{"formula": "VRu2Si", "sg": "Fm-3m", "case": "at 10 GPa", "xc": "r²SCAN+SOC", "remark": "not the ground state", "net magnetization [Bohr magnetons per atom]": 0.25}
{"formula": "Ti3Au2In", "sg": "No. 123", "xc": "GGA-PBEsol", "net magnetization [Bohr magnetons per atom]": 0.00}
{"formula": "double perovskite Ba2HoSbO6", "case": "-4.5% biaxial strain in the (001) plane", "xc": "GGA-PBEsol", "remark": "not the ground state", "net magnetization [Bohr magnetons per atom]": 0.40}
{"formula": "Eu10MgCd", "sg": "No. 139", "xc": "GGA-PBEsol", "net magnetization [Bohr magnetons per atom]": 6.26}
{"formula": "SrCuO6I", "sg": "No. 149", "case": "-0.75% uniaxial strain along [1-100]", "xc": "HSE", "remark": "doubtful: two programs disagree under PBEsol", "net magnetization [Bohr magnetons per atom]": 0.22}
{"formula": "Co4Zn", "sg": "I4/m", "case": "at 8 GPa", "xc": "LDA (VWN)", "net magnetization [Bohr magnetons per atom]": 1.14}
{"formula": "FeGa2Se4", "sg": "No. 111", "xc": "r²SCAN+SOC", "remark": "not the ground state", "net magnetization [Bohr magnetons per atom]": 0.57}
{"formula": "NbMoSe3Te", "sg": "P3m1", "xc": "HSE", "net magnetization [Bohr magnetons per atom]": 0.16}
{"formula": "Cu2CoSnSe4", "sg": "No. 121", "xc": "sX-LDA", "net magnetization [Bohr magnetons per atom]": 0.00}
{"formula": "Ni2PdIn", "sg": "No. 123", "xc": "GGA-PBEsol", "net magnetization [Bohr magnetons per atom]": 0.16}
{"formula": "MnHgCl2", "sg": "C2/m", "xc": "HISS", "net magnetization [Bohr magnetons per atom]": 0.00}
{"formula": "Re4S3Se5", "sg": "P3m1", "case": "on the lattice of W4S3Se5", "xc": "r²SCAN+D3(BJ)", "net magnetization [Bohr magnetons per atom]": 0.30}
{"formula": "stannite Cu2MnSnSe4", "case": "+1% biaxial strain in the (001) plane", "xc": "optB88-vdW", "net magnetization [Bohr magnetons per atom]": 0.61}
{"formula": "Fe8Co2SnSi", "sg": "I4/mmm", "xc": "HSE", "net magnetization [Bohr magnetons per atom]": 2.24}
{"formula": "CuAl2-type FeGe2", "xc": "HSE", "net magnetization [Bohr magnetons per atom]": 0.72}
{"formula": "Ni8LiCu3", "sg": "No. 164", "xc": "GGA-PBEsol", "net magnetization [Bohr magnetons per atom]": 0.27}